formula	case	method	remark	result
Ni-doped Σ9 (114)[1-10] symmetric tilt grain boundary in bcc W	replacing W, 1.17 solute atoms per nm²	PBEsol + spin-orbit coupling + Landauer transport	the same calculation in r2SCAN missed its lab check on pure metals' clean boundaries; the functionals differ widely on the added resistance; may not be converged	segregation-induced change in GB specific resistance -0.040 fΩ m²; RA product 1.56 fΩ m²; 1 − T̄ (T̄ = mean electron transmission probability) 55.8 %; Landauer–Büttiker conductance per unit area 0.3572 ×10¹⁵ S/m²
W at the Σ17 (530)[001] symmetric tilt grain boundary in bcc Mo	substituting for Mo, 1.15 solute atoms per nm²	LAK + Landauer transport	the same calculation in r2SCAN missed its lab check on pure metals' clean boundaries; the solute hardly binds there; the solute's site lies off the boundary plane; may not be converged	segregation-induced change in GB specific resistance 0.009 fΩ m²; RA product 0.946 fΩ m²; 1 − T̄ (T̄ = mean electron transmission probability) 52.2 %; Landauer–Büttiker conductance per unit area 0.5517 ×10¹⁵ S/m²
Ru at the Σ9 (111)/(-1-15)[1-10] asymmetric tilt grain boundary in fcc Cu	substituting for Cu, 3.01 solute atoms per nm²	LAK + Landauer transport	the same calculation in r2SCAN missed its lab check on pure metals' clean boundaries; a lower structure may exist; may not be converged	segregation-induced change in GB specific resistance 0.195 fΩ m²; RA product 0.340 fΩ m²; average reflection probability R for electrons incident from the (111) grain 27.2 %; average reflection probability R for electrons incident from the (-1-15) grain 28.0 %; Landauer–Büttiker conductance per unit area 0.8114 ×10¹⁵ S/m²